Calculated properties

At the transition-state theory on optB88-vdW//r2SCAN+rVV10 (no better than guessing on published processes) level, the initial uptake of Hf(NO3)4 after the inhibitor acetylacetone (enol) (100 Pa; a full layer wherever it stays) on bare W(110) versus amorphous Si₃N₄ with 4.3 NH₂ and 4.3 NH per nm² (precursor partial pressure 10 Pa) (remark: r2SCAN+rVV10 missed its lab check on sticking probabilities; first steps on ideal surfaces, not a film's selectivity; one patch of a glass that a learned potential made; the limits are for a further step that takes 1 s or no time; the slab has a lower form; this approach missed its lab check on selectivity; uptake on Si3N4 may be too high; uptake on W(110) may be too high) shows a lower bound on the orders of magnitude by which uptake is faster on W(110) than on Si₃N₄ at 150 °C of 0.0, a lower bound on the orders of magnitude by which uptake is faster on W(110) than on Si₃N₄ at 250 °C of 33.5, a lower bound on the orders of magnitude by which uptake is faster on W(110) than on Si₃N₄ at 350 °C of 29.3, an upper bound of log_10(r_W(110)/r_Si₃N₄), r = uptake rate, at 150 °C of 50.7, an upper bound of log_10(r_W(110)/r_Si₃N₄), r = uptake rate, at 250 °C of 42.5 and an upper bound of log_10(r_W(110)/r_Si₃N₄), r = uptake rate, at 350 °C of 36.8.